First-principles data

When Cd2Hg3S2Se3 in Cm, no. 8 (-3.6% biaxial strain parallel to (100)) is calculated with DFT-r2SCAN, the lattice strain perpendicular to the (100) planes is 4.209 %.